DFT results

- Nb5C2N3 (C2/m): PET-OMat-S (machine-learned potential) lowest optical phonon frequency at Γ (imaginary shown as negative) -73.78 cm^-1
- Fe4SnSi3 (R3, #146): DFT (PBEsol) theoretical band gap 0.00 eV
- HfSiC2 (R3m, #160): DFT (PBEsol) (remark: doubtful: the cell is unstable against strain in DFT) C11 295.0 GPa, C12 97.24 GPa, C13 99.33 GPa, C33 373.8 GPa, C44 -10.74 GPa
- D022 VPd3 (I4/mmm), +2.4% biaxial strain in the (001) plane, other dimensions held: DFT (PBEsol) net magnetization 0.14 Bohr magnetons per atom